Calculated properties

[DFT (PBE)] B2 HfCo in Pm-3m, no. 221, (110) surface plane, 11.0 Å film (remark: not the ground state): density of states within about 0.2 eV of the Fermi level = 0.602 states/eV per atom, spin polarisation near the Fermi level = 29.79 %, largest spin moment on one atom = 0.995 μB
[DFT (PBE)] W, (001) film, about 14 Å thick, with Mo for the outermost W: density of states within about 0.2 eV of the Fermi level = 0.714 states/eV per atom
[WC] ZrWSi in Ima2, (010) surface, 12.5 Å film: density of states within about 0.2 eV of the Fermi level = 0.788 states/eV per atom
[vdW-DF] monoclinic YNbSe4 in P2/m, no. 10, two-dimensional (2D) nanosheet, 1 layer: density of states within about 0.2 eV of the Fermi level = 0.160 states/eV per atom
[DFT (PBEsol)] Nb3MoCN2 in I4mm, (100) surface, 8.7 Å film: density of states within about 0.2 eV of the Fermi level = 0.618 states/eV per atom
[WC] monoclinic Pt2AuAg in C2/m, no. 12, (010) surface plane, 5.6 Å film: density of states within about 0.2 eV of the Fermi level = 0.827 states/eV per atom
[DFT (PBEsol)] Co3Au in Pm-3m, (111) surface, 6.3 Å film: density of states within about 0.2 eV of the Fermi level = 0.872 states/eV per atom, largest spin moment on one atom = 1.764 μB
[DFT (PBEsol)] TiTaSi4 in Amm2, (010) surface, 5.3 Å film: density of states within about 0.2 eV of the Fermi level = 0.640 states/eV per atom
[DFT (PBEsol)] rhombohedral dimolybdenum nitride in R-3m, no. 166, (10-11) surface plane, 12.3 Å film: density of states within about 0.2 eV of the Fermi level = 0.625 states/eV per atom
[DFT (PBEsol)] cobalt disilicide, slab model of the (111) surface, about 9 Å thick, with V for the outermost Si (remark: doubtful): density of states within about 0.2 eV of the Fermi level = 0.505 states/eV per atom
[DFT-LDA] orthorhombic CoNiGeSi in Pmc21, no. 26, (010) surface plane, 17.5 Å film: density of states within about 0.2 eV of the Fermi level = 0.362 states/eV per atom
[DFT (r2SCAN)] tetragonal NbCo2Al in P4/mmm, no. 123, (110) surface plane, 4.0 Å film: density of states within about 0.2 eV of the Fermi level = 0.972 states/eV per atom
[DFT (PBEsol)] rhombohedral TiTaC2 in R-3m, no. 166, (10-10) surface plane, 5.4 Å film: density of states within about 0.2 eV of the Fermi level = 0.642 states/eV per atom
[optB88-vdW] hexagonal niobium(II) sulfide in P-6m2, no. 187: density of states within about 0.2 eV of the Fermi level = 0.648 states/eV per atom, mean Fermi velocity = 5.430 10⁵ m/s
[DFT (PBEsol)] bcc elemental iron, (110) surface plane, 7.9 Å film: density of states within about 0.2 eV of the Fermi level = 1.218 states/eV per atom, spin polarisation near the Fermi level = 21.19 %, largest spin moment on one atom = 2.415 μB
[DFT (PBE)] orthorhombic TiNiSi2 in Pmn21, no. 31: density of states within about 0.2 eV of the Fermi level = 0.357 states/eV per atom